DFT results

With HSE, we obtain for tetragonal TlPdMg4 (I422) a volume of 21 Å³/atom.
With r²SCAN, we obtain for wurtz-stannite CdAg2SiS4 ((010)-plane biaxial strain: +0.8%) a volume of 22 Å³/atom.
Calculations on trigonal In4NAs2P (P3m1) with GFN1-xTB (tight binding) yield a volume of 25 Å³/atom.
With GGA-PBEsol, we obtain for tetragonal NbTi3CN3 (P4/mmm) a volume of 10 Å³/atom.
Calculations on trigonal Ti3HfC2As2 (P3m1) with GGA-PBEsol yield a volume of 14 Å³/atom.
Calculations on cubic IrPS (P213) (uniaxial strain ∥ [001]: +3.6%) with MS0 yield a volume of 15 Å³/atom.
With r²SCAN, we obtain for hexagonal ZnCdMgTe3 (P63mc) a volume of 33 Å³/atom.
Calculations on TeSe2 (C2/m) (-1.5% biaxial strain in the (100) plane) with rev-vdW-DF2 yield a volume of 31 Å³/atom.